- hydroxylated wz-ZnO(0001) (5.6 μ-OH nm⁻²), surface Zn atom (bonded to 4 O; 1.3 Å below the adsorbate-free surface's top heavy atom; one of 2 alike) beside intact adsorbed acetic acid, coverage 0.92 per nm²: r2SCAN ΔSCF on r2SCAN+rVV10 geometries (remark: the slab has an unscreened polarization field; at best metastable, as a reacted form is lower; a bond of the surface opens) screening component of the substrate-referenced zinc 2p3/2 binding-energy shift 0.21 eV